Simulation summary

amorphous SiO2 surface at a coverage of 4.1 OH per nm², C atom (in a molecule with no bond to the surface; bonded to H, 2 C and Mo; one of 12 alike) of intact adsorbed Mo(C6H6)2, adsorbed at an areal density of 0.69/nm² by PBEsol ΔSCF on r2SCAN+rVV10 geometries (remark: not checked against measurements; one small patch, and a learned potential made the glass; the surface is metastable, as it has a lower form) → core-level C 1s binding-energy shift (relative to C bonded to H, 2 C and Mo in gaseous Mo(C6H6)2) 0.08 eV
fluorinated (-111) face of monoclinic-phase HfO2 carrying 18.3 fluorine atoms per square nanometer, C atom (bonded to 3 H and O) of intact adsorbed MeOH, adsorbed at an areal density of 0.76/nm² by HSE06 ΔSCF on r2SCAN+rVV10 geometries (remark: not checked against measurements; the surface is metastable, as it has a lower form; a bond of the surface opens) → core-level C 1s binding-energy shift (relative to C bonded to 3 H and O in gaseous MeOH) 0.52 eV
pristine Ru(0001), C atom (bonded to 2 H, O and C; one of 4 alike) of intact adsorbed Si(OEt)4, adsorbed at an areal density of 0.99/nm² by r2SCAN ΔSCF on r2SCAN+rVV10 geometries (remark: not checked against measurements; the hole is probably overscreened in this small cell) → core-level C 1s binding-energy shift (relative to C bonded to 2 H, O and C in gaseous Si(OEt)4, after adding the adsorbate-free surface's work function) -0.09 eV, final-state (screening) part of the C 1s shift (relative to C bonded to 2 H, O and C in gaseous Si(OEt)4, after adding the adsorbate-free surface's work function) -2.36 eV
pristine Mo(110), C atom (in C2H4; bonded to 2 H and C, and to 2 Mo of the surface) of the adsorbed product of the step Et* → CH2=CH2* + H* (earlier: Et is adsorbed alone), adsorbed at an areal density of 0.89/nm² by r2SCAN ΔSCF on r2SCAN+rVV10 geometries (remark: not checked against measurements; the product may have lower forms) → core-level C 1s binding-energy shift (relative to C bonded to 3 H and C in gaseous C2H6, after adding the adsorbate-free surface's work function) -2.12 eV, initial-state part of the C 1s shift (relative to C bonded to 3 H and C in gaseous C2H6, after adding the adsorbate-free surface's work function) 1.74 eV, final-state (screening) part of the C 1s shift (relative to C bonded to 3 H and C in gaseous C2H6, after adding the adsorbate-free surface's work function) -3.86 eV